Computed values

baddeleyite-type hafnium oxide, Hf-site Os, charge -1, spin 1/2, about C1 symmetry, nucleus: O with 1 Os at 2.01 Å and 2 Hf at 2.03 to 2.07 Å, 2.01 Å from the atom with the most spin
functional: r²SCAN on HSE06 geometries
¹⁷O quadrupole coupling constant: -3.33 MHz
∫(ρ↑ − ρ↓) dV over the atom's Voronoi cell: 0.034 electrons